{"formula": "manganese rhodium germanide (MnRhGe)", "sg": "#62", "case": "(100) face", "xc": "r²SCAN", "work function [eV]": 4.08}
{"formula": "mercury indium telluride (HgIn2Te2)", "sg": "#11", "case": "(013) face", "xc": "r2SCAN+rVV10", "remark": "perhaps lowered by a distortion", "surface energy [J/m²]": 0.36}
{"formula": "(100)-oriented intermetallic Ni4TlPb4Bi8 surface", "sg": "#4", "case": "nonmagnetic calculation", "xc": "r²SCAN", "surface energy [J/m²]": 0.23}
{"formula": "Na9Li3BiNb3O16", "sg": "#160", "xc": "HSE", "calculated band gap [eV]": 3.87}
{"formula": "K12Ir4O17", "sg": "Pmm2", "xc": "r²SCAN", "formation energy [eV per atom]": -1.36}
{"formula": "lanthanum silver telluride (LaAgTe2)", "sg": "#166", "xc": "r2SCAN+rVV10", "density [g/cm³]": 4.96, "energy above competing phases [meV/atom]": 246, "cohesive energy [eV/atom]": 4.06}
{"formula": "RaHfSe3", "sg": "C2/m", "xc": "r²SCAN", "bulk modulus [GPa]": 37}
{"formula": "OsW11O36", "sg": "P4mm", "xc": "HSE", "remark": "the magnetic order is undecided", "largest atomic moment [μB]": 0.64, "magnetisation [T]": 0.04}
{"formula": "intermetallic TiAl12", "sg": "#176", "xc": "r²SCAN", "shear modulus [GPa]": 14, "Young's modulus [GPa]": 40}
{"formula": "Rb2As2P", "sg": "#69", "xc": "r2SCAN+rVV10", "density [g/cm³]": 3.49, "energy above competing phases [meV/atom]": 20, "cohesive energy [eV/atom]": 2.79}
{"formula": "BaSiN2", "sg": "R3", "xc": "r²SCAN", "bulk modulus [GPa]": 106}
{"formula": "CuHgBe2GaTe5", "sg": "#5", "xc": "r2SCAN+rVV10", "density [g/cm³]": 6.22, "energy above competing phases [meV/atom]": 29, "cohesive energy [eV/atom]": 3.12}
{"formula": "barium titanium technetium germanide (BaTi4Tc6Ge2)", "sg": "#123", "xc": "a learned potential, on a structure that the potential relaxed and DFT didn't", "volume by a learned potential, on a structure that it relaxed and DFT didn't [Å³ per atom]": 17.39, "formation energy by a learned potential, on a structure that it relaxed and DFT didn't [eV per atom]": -0.283, "energy above rivals by a learned potential, on a structure that it relaxed and DFT didn't [meV per atom]": 233}
{"formula": "titanium germanide (Ti5Ge4)", "sg": "#62", "case": "(101) face", "xc": "GGA-PBEsol", "surface energy [J/m²]": 1.85}
{"formula": "ScGeTe", "sg": "#129", "xc": "r²SCAN", "magnetic moment [μB per atom]": 0.00}
{"formula": "Cs2NaGdH2F4", "sg": "#164", "xc": "HSE", "calculated band gap [eV]": 3.87}
{"formula": "Cs2Rb6H3O", "sg": "#166", "xc": "r2SCAN+rVV10", "formation energy [eV per atom]": -0.40}
{"formula": "FeB-type thorium monosilicide", "xc": "r²SCAN", "magnetic moment [μB per atom]": 0.00}
{"formula": "CsBC7", "sg": "P63/mmc", "xc": "GGA-PBEsol", "shear modulus [GPa]": 58, "Young's modulus [GPa]": 146}
{"formula": "(051)-oriented intermetallic PdAu2 surface", "sg": "#71", "xc": "r²SCAN", "surface energy [J/m²]": 1.24}
{"formula": "gallium arsenate", "sg": "#14", "xc": "r2SCAN+rVV10", "formation energy [eV per atom]": -1.68, "measured": "GaAsO4 (P3121): formation enthalpy = -240.6 kcal/mol (298 K)"}
{"formula": "tantalum aluminum carbide (Ta3AlC)", "sg": "#63", "case": "(010) face", "xc": "r²SCAN", "surface energy [J/m²]": 2.62}
{"formula": "RbSr3Cu11CoO16", "sg": "#12", "xc": "HSE", "volume [Å³ per atom]": 14.0}
{"formula": "HfCu2Si2", "sg": "Cmcm", "xc": "r²SCAN", "formation energy [eV per atom]": -0.36}